DFT results

Si2ON2 (Cmc21), Ba on Si's site, in the growth that favours it most, with chemical potentials relative to the elements of -3.15 eV for Ba and -1.6 eV for Si by r²SCAN with HSE06 band edges (remark: not converged with the cell's size; not checked against measurements) -> formation energy (charge 0, Fermi level at VBM) 8.82 eV, formation energy (charge -1, Fermi level at VBM) 10.82 eV, formation energy (charge -2, Fermi level at VBM) 13.86 eV, formation energy with the Fermi level at midgap 7.25 eV
ZrO₂ (polar orthorhombic Pca2₁) doped with Sr on 3.12% of the cation sublattice and charge-balanced by vacancies on 1.56% of O sites, film constrained in plane to the (001) net of the polar phase, biaxially strained by +3%, own lowest-energy orientation, alloy modeled by one Zr₃₁SrO₆₃ SQS by DFT (LDA) (remark: not checked against measurements) -> smallest pseudocubic lattice constant 4.919 angstrom, intermediate axis length of the pseudocubic unit cell 5.172 angstrom, longest pseudocubic axis 5.379 angstrom